Computed values

Compound	Symmetry	Case	Functional	Remark	Result	measured
silicon dioxide	-	(100) thin film, about 8 Å thick	DFT-LDA	-	electron affinity 1.9 eV	-
orthorhombic AlNaSi	Cmme	under -1% of biaxial strain in the (110) plane	GGA-PBE	-	lattice constant a 5.787 Å; lattice constant b 5.896 Å; lattice constant c 7.275 Å	-
B1 yttrium mononitride	-	(001)-oriented surface, 22.1 Å film	HSE06@PBE	-	ionization energy 3.9 eV	-
orthorhombic ZrHfPb2S6	Pmc21	-	DFT-LDA	-	energy of formation -1.3 eV/atom	-
H2NiO2	P-3m1	sheet, 3 layers	r²SCAN	-	hole mass (harmonic mean over directions) 1.120 m_e; largest spin moment on one atom 1.686 μB	-
trigonal SnHf3Se8	P-3m1	2D form, 1 layer	DFT-LDA	-	energy of formation -1.0 eV/atom	-
trigonal AlGaCu2O4	P-3m1	neutral oxygen vacancy (V_O) (next to 3 Al and 1 Cu), 32-atom cell, from the pure elements	AM05	doubtful: it includes the strain energy of another functional's geometry	defect formation energy 5.6 eV	-
orthorhombic W2S3Se	Pmn21	neutral sulfur-on-selenium antisite (S_Se), 24-atom cell, from the pure elements	PET-OMAD-S+D3(BJ) (machine-learned potential)	-	defect formation energy -0.7 eV	-
tetragonal NiCoFe2	P4/mmm	-	GGA-PBEsol	-	lowest optical phonon at the zone centre (negative if imaginary) 190.3 cm⁻¹	-
monoclinic PtSn3Se8	C2/m	2D form, 1 layer	LAK	doubtful: it includes the strain energy of another functional's geometry	energy of formation -0.3 eV/atom	-
Co2GeSi	P21	(001) surface, 4.6 Å film	GGA-PBE	-	surface energy 1.8 J/m2	-
magnesium telluride	-	(11-20) thin film, about 9 Å thick	PW91	-	calculated smallest direct gap 2.754 eV	-
monoclinic K5Cl3Br2	C2/m	substitutional sulfur impurity at the chlorine site (S_Cl) (site 2 of 2), 11.1% S	GGA-PBE	-	net spin moment of the cell 1 μB	-
trigonal Cu2CoRu	P3m1	(11-20)-oriented surface, 7.7 Å film	r²SCAN	-	density of states within about 0.2 eV of the Fermi level 0.699 states/eV per atom; spin polarisation near the Fermi level -8.06 %; largest spin moment on one atom 2.070 μB	-
tetragonal Cd2SO	P-4m2	-	SevenNet-l3i5 (machine-learned potential)	-	volume 21 Å³/atom	-
rhombohedral InGaO3	R32	neutral gallium-on-indium antisite (Ga_In), 40-atom cell	HSE06@PBE	-	calculated widest gap near the Fermi level 3.141 eV; calculated gap between filled and empty levels 3.141 eV	undoped InGaO3 (β-Ga2O3 type, C2/m): band gap 3.3 eV (approximate)
Al2PAs	P-4m2	neutral P vacancy, 32-atom cell	GGA-PBEsol	-	net spin moment of the cell 0.983 μB; largest spin moment on one atom 0.036 μB	-
cubic In3AlN4	Pm-3m	-	PET-MAD-S 1.6 (machine-learned potential)	-	volume 12 Å³/atom	-
orthorhombic Pb4SSe2Te	Pmm2	neutral selenium vacancy (V_Se) (site 2 of 2), 32-atom cell, from the pure elements	optB88-vdW	-	defect formation energy 2.3 eV	-
wurtzite mercuric selenide	-	(10-10)-oriented surface, 15.1 Å film	GGA-PBEsol	-	surface energy 0.2 J/m2	-
monoclinic RbKCs6Br4I4	C2/m	-	GGA-PBEsol	-	hole mass (harmonic mean over directions) 1.879 m_e; energy of mixing from Cs3RbBr2I2 and Cs3KBr2I2 in the R-3m structure 0.346 meV/atom	-
monoclinic Nb2TaP3	Cc	(010)-oriented surface, 7.0 Å film	GGA-PBEsol	-	surface energy 2.6 J/m2	-
trigonal Ag2BaS2	P-3m1	(11-20)-oriented surface, 6.5 Å film	GGA-PBEsol	-	ionization energy 3.9 eV	-
InGa3O6	R3	neutral Ga vacancy (site 2 of 3), 40-atom cell	GGA-PBEsol	doubtful	net spin moment of the cell 3 μB	-